Simulation summary

With r²SCAN, we obtain for Pd3Be (Cmcm) (remark: not checked against measurements) a Pd s-orbital share of the PDOS at EF of 20 %, a Pd p-orbital share of the PDOS at EF of 3 %, a PDOS_Pd-d(EF)/ΣPDOS(EF) of 71 %, a Be s-orbital share of the PDOS at EF of 5 % and a Be p-orbital share of the PDOS at EF of 2 %.